1. AlN(101̄0) with 1 ML OH atop surface Al and 1 ML H atop surface N (one per site), band of the O-H stretch of weakly hydrogen-bonded OH bonded to Al (one mode per cell) at the reacting site after the step O-H* + Hf(NMe2)4 → O-Hf(NMe2)3* + HNMe2, 0.9 nm² cell: rev-vdW-DF2 (remark: not checked against measurements; the product may have lower forms) integrated IR absorption intensity per cell, polarised along the surface normal 31 km/mol
2. amorphous InGaZnO4 with 6.9 OH per nm², band of the bend of OH bonded to two Zn (one mode per cell) at the reacting site after the step O-H* + O-MoO2Cl* → (O)2MoO2* + HCl (earlier: MoO2Cl2 binds at O-H and loses Cl as HCl), 1.2 nm² cell: PBEsol (remark: not checked against measurements; one small patch, and a learned potential made the glass; the product may have lower forms) integrated IR absorption intensity per cell, polarised along the surface normal 6.9 km/mol